First-principles data

HSE06 hybrid DFT gives a neutral As vacancy defect (VAs) (8-fold site) in Sr2Ag4SbAs3 (space group No. 115) (30 atoms per supercell) a D(E) averaged from about 0.4 eV below to about 0.4 eV above EF of 0.197 states/eV per atom.